DFT results

Crystal, Space group, System, Functional, Remark, Result
CrIrAl2, Fm-3m, "neutral Cr-on-Ir antisite, 32-atom cell, from the pure elements", r2SCAN, -, formation enthalpy 2.24 eV
InGaSTe, #160, -, HSE06+D3, -, electron band mass 0.16 m0
In5GaSb6, #8, "arsenic on the antimony site (AsSb) (site 4 of 6), substituted fraction x = 1/18", r2SCAN, -, "cell length a 15.14 Å; lattice parameter b 4.575 Å; unit-cell parameter c 12.94 Å; doped-site bond distance d_avg, averaged over the 4 nearest neighbours 2.676 Å; volumetric strain based on volume per atom -1.243 %"
Zr2RuPd, #123, "neutral ruthenium vacancy (VRu), periodic cell with 32 atoms", HSE06, -, mean density of states in a window of roughly ±0.4 eV centred on EF 0.677 states/eV per atom
AlSnS2, #166, "neutral carbon interstitial defect (C(i)), 28-atom supercell, referenced to the pure elements", vdW-DF-C09, doubtful: it includes the strain energy of another functional's geometry, formation enthalpy 2.76 eV
Y2NiPdSi, #8, -, r2SCAN, -, atomic volume 18.9 Å3/atom
ScPtNiGa, #186, "(10-10) facet, slab thickness = 14.4 Å", SOGGA, -, work function 3.92 eV
Li2MnF5, C2/c, "neutral Mn vacancy, 32-atom cell, from the pure elements", PBEsol, -, formation enthalpy 5.34 eV